| formula | system | method | remark | result |
|---|---|---|---|---|
| atomic N on Cp-precovered Ru(0001) (1.9 Cp/nm²) | slab area 1.59 × 10⁻¹⁴ cm² per cell | optB88-vdW//rev-vdW-DF2 | the same calculation in rev-vdW-DF2 missed its lab check on clean surfaces | formation energy relative to NH₃(g) and H₂(g) -0.35 eV |
| AlH(N(CH3)2) adsorbed on Al-terminated Ni2Al3(10-11) | - | r²SCAN+rVV10//rev-vdW-DF2 | the same calculation in rev-vdW-DF2 missed its lab check | formation energy w.r.t. Al(s) + CH₄(g) + NH₃(g) + H₂(g) 0.41 eV |